adsorbed Al monomer on compressively strained Au(111) (3%, biaxial)
functional: r2SCAN+rVV10
distance to the nearest Au atom (at its lowest site): 2.50 Å
height above the clean surface's outermost atom (at its lowest site): 1.89 Å
Bader charge (at its lowest site): 1.24 e
magnitude of its Hirshfeld spin moment (at its lowest site): 0.00 μB
energy in the hcp hollow less that in the fcc hollow: 0.051 eV